Calculated properties

Task: estimate the HSE03 result for MoSe4Sn (space group P-6m2, hexagonal).
Answer: computed band gap Eg 0.00 eV

Q: What does HSEsol give for Bi2FeAlO6 (space group R3) (remark: not the ground state)?
A: The computed band gap Eg is 3.16 eV.

Task: estimate the LAK result for ordered Hf0.5Ti0.5NbN2 (space group P2/m, monoclinic) (+0.5% axial strain in the [001] direction).
Answer: computed band gap Eg 0.00 eV

Experiment gives SbSBr (Pnma) a band gap of 2.22 eV (SbSI type).
Task: estimate the HSE06@PBE result for SbSBr (antimony sulfobromide) (space group Pnma, orthorhombic).
Answer: computed band gap Eg 2.34 eV